Computed values

4H-SiC (P63mc) with Sb on 2.78% of the C sites (1.3×10²¹ cm⁻³), periodic array of neutral dopants, site beside 4 Si (hexagonal), at the undoped r2SCAN lattice, site symmetry 3m, no spin-orbit coupling / LAK on r2SCAN geometries (remark: not checked against measurements; another form is close in energy, and other methods may prefer it) / number of free electrons per dopant 1
R3m-structured InGaZnO4 with 4.9×10²⁰ Al atoms per cubic centimeter in place of 4% of its Zn atoms, gallium and zinc occupying different crystal layers, neutral dopant superlattice, r2SCAN cell parameters of the undoped host, SOC excluded / r²SCAN (remark: not checked against measurements) / number of free electrons per dopant 1
Fd-3m Ge_(1−x)P_x with x = 1.85% (8.1×10²⁰ substitutional P atoms per cm³), neutral dopants in a periodic supercell, undoped r2SCAN lattice parameters, without SOC, CBM taken at L / HSE06 on r2SCAN geometries (remark: not checked against measurements) / number of free electrons per dopant 1
InGaZnO4 (R3m) with Ce on 11.1% of the Ga sites (1.4×10²¹ cm⁻³), crystal with Ga and Zn in separate layers, periodic array of neutral dopants, at the undoped r2SCAN lattice, no spin-orbit coupling / LAK on r2SCAN geometries (remark: not checked against measurements; one dopant per cell can't show mixed charge states; dopant states pin the Fermi level, so the carrier count is an estimate) / number of free electrons per dopant 0.20
ZnO in the P63mc structure containing 8.8×10²⁰ hydrogen impurities per cubic centimeter on 2.08% of the oxygen lattice positions, neutral dopant in a 3m configuration, repeated periodically, cell clamped at the dopant-free r2SCAN lattice, SO coupling ignored / HSE06 on r2SCAN geometries (remark: not checked against measurements; another form is close in energy, and other methods may prefer it) / number of free electrons per dopant 1
GaN (P63mc) with Ge on 6.25% of the Ga sites (2.7×10²¹ cm⁻³), periodic array of neutral dopants, at the undoped r2SCAN lattice, no spin-orbit coupling / TASK on r2SCAN geometries (remark: not checked against measurements) / number of free electrons per dopant 1
P63mc phase of GaN incorporating 1.2×10²¹ Sn atoms per cm³ in place of 2.78% of its Ga atoms, neutral dopants in a periodic supercell, undoped r2SCAN lattice parameters, without SOC / TASK on r2SCAN geometries (remark: not checked against measurements) / number of free electrons per dopant 1
InGaZnO4 (space group R3m) doped with 3.1×10²¹ cm⁻³ Sn on 25% of the Ga sites, gallium and zinc occupying different crystal layers, neutral dopant superlattice, r2SCAN cell parameters of the undoped host, SOC excluded / LAK on r2SCAN geometries (remark: not checked against measurements) / number of free electrons per dopant 1
C2/m β-Ga2O3 with 4.17% Hf-for-Ga substitution (1.6×10²¹ dopants per cm³), periodic neutral impurity centers of C1h symmetry, 6 O in the first coordination shell, pristine r2SCAN lattice vectors, non-SOC calculation / HSE06 on r2SCAN geometries (remark: not checked against measurements) / number of free electrons per dopant 1 / computed band gap of the undoped host 4.149 eV
3C-SiC (F-43m) with Te on 3.12% of the Si sites (1.5×10²¹ cm⁻³), periodic array of neutral dopants, at the undoped r2SCAN lattice, site symmetry -43m, no spin-orbit coupling / LAK on r2SCAN geometries (remark: not checked against measurements; another form is close in energy, and other methods may prefer it) / number of free electrons per dopant 2
InGaZnO4 (space group R3m) doped with 3.1×10²¹ cm⁻³ Zr on 25% of the In sites, gallium and zinc occupying different crystal layers, neutral dopant superlattice, r2SCAN cell parameters of the undoped host, SOC excluded / TASK on r2SCAN geometries (remark: not checked against measurements) / number of free electrons per dopant 1
2H-MoSe2 (P63/mmc) with Re on 3.12% of the Mo sites (5.0×10²⁰ cm⁻³), bulk layered crystal, periodic array of neutral dopants, at the undoped r2SCAN+rVV10 lattice, no spin-orbit coupling / LAK on r2SCAN+rVV10 geometries (remark: not checked against measurements; one dopant per cell can't show mixed charge states) / number of free electrons per dopant 1
4H-SiC (P63mc) doped with 7.6×10²⁰ cm⁻³ N (1.56% of the C sublattice), neutral dopant in a periodic supercell, quasi-cubic site with 4 Si neighbors, undoped r2SCAN lattice parameters, 3m site symmetry, without SOC / r²SCAN (remark: not checked against measurements; another form is close in energy, and other methods may prefer it) / number of free electrons per dopant 1
Ge (Fd-3m) with Sb on 1.85% of the Ge sites (8.1×10²⁰ cm⁻³), periodic array of neutral dopants, at the undoped r2SCAN lattice, no spin-orbit coupling, conduction band edge taken at L / LAK on r2SCAN geometries (remark: not checked against measurements) / number of free electrons per dopant 1
Nb-doped In2O3 (Ia-3, 6.25% of In sites substituted, 1.9×10²¹ cm⁻³), uncharged dopants in a regular array, each next to 6 oxygen atoms, r2SCAN lattice as before doping, point symmetry 2 at the dopant, SOC ignored / HSE06 on r2SCAN geometries (remark: not checked against measurements; another form is close in energy, and other methods may prefer it; one dopant per cell can't show mixed charge states) / number of free electrons per dopant 1
cubic SiC (3C, F-43m) with 3.12% of the carbon atoms replaced by bismuth (1.5×10²¹ cm⁻³), neutral dopants in a periodic supercell, undoped r2SCAN lattice parameters, without SOC / LAK on r2SCAN geometries (remark: not checked against measurements) / number of free electrons per dopant 1